Formula; Symmetry; Case; Method; Remark; Segregation energy at the site closest to the fault plane (negative = bound) [eV]
Pt; No. 225; Y substituting for Pt at an intrinsic stacking fault (ISF) on (111); PBEsol on r²SCAN geometries; not checked against measurements; -0.258